180° domain wall on (010) in ferroelectric orthorhombic Pca2_1 Hf₀.₅Zr₀.₅O₂ with Cr substituted for Hf at the wall, sign change of the tetragonal order parameter at a locally Pbca wall, polar sheets in register, layer-by-layer cation order along c, charge -1 defect at (x, y, z) = (0, 0, 0) of the nonpolar parent cell, one every 53 Å² of wall
functional: LDA on r²SCAN+rVV10 geometries
remark: not checked against measurements; uncorrected for its images' field, which can attract the wall
binding energy between defect and domain wall, Eb > 0 for attraction: 0.010 eV
absolute value of the defect energy difference between the two domains: 0.001 eV

O vacancy at the 180° domain wall on (010) in polar orthorhombic (Pca2₁) Hf₀.₅Zr₀.₅O₂, with the tetragonal pattern kept and the polar layers in register, cations ordered in planes that alternate along c, at -1% biaxial strain across the polar axis, charge 0, defect at (0.25, 0.75, 0.25) of the non-polar parent's cell, 3-fold O site, one defect per 53 Å² of wall
functional: r²SCAN+rVV10
remark: not checked against measurements; the wall slides freely from some places; the wall is held partway through a step, so it depends on the defects' spacing
binding energy between defect and domain wall, Eb > 0 for attraction: 0.131 eV

Y replacing Zn at the 180° (213̄0) DW in wurtzite-phase ZnO, an IDB* broken by a kink at every 2.5 cells, which steps forward by shifting these kinks along, carrying one defect of charge +1 on every 89 Å² of wall
functional: LDA on r²SCAN+rVV10 geometries
remark: not checked against measurements; uncorrected for its images' field, which can attract the wall
binding energy between defect and domain wall, Eb > 0 for attraction: 0.149 eV
absolute value of the defect energy difference between the two domains: 0.000 eV

Mg in place of Ga at the 180° domain wall on (11-20) in wurtzite GaN, the armchair inversion boundary, charge -1, one defect per 114 Å² of wall
functional: r²SCAN+rVV10
remark: not checked against measurements; uncorrected for its images' field, which can attract the wall
binding energy between defect and domain wall, Eb > 0 for attraction: 0.037 eV
absolute value of the defect energy difference between the two domains: 0.000 eV